{"formula": "Rh2CrGe", "sg": "I4/mmm", "xc": "r²SCAN + SOC", "magnetocrystalline anisotropy coefficient [MJ/m³]": -2.78, "magnetocrystalline energy [meV per magnetic atom]": -0.94}
{"formula": "Na2CrZrSe4", "sg": "P2/m", "xc": "r²SCAN + SOC", "magnetocrystalline anisotropy coefficient [MJ/m³]": 0.034, "magnetocrystalline energy [meV per magnetic atom]": 0.038, "anisotropy field [T]": 0.33, "magnetic hardness parameter κ": 0.80, "upper limit of the energy product [kJ/m³]": 13, "magnetic polarization J (spin only) [T]": 0.26}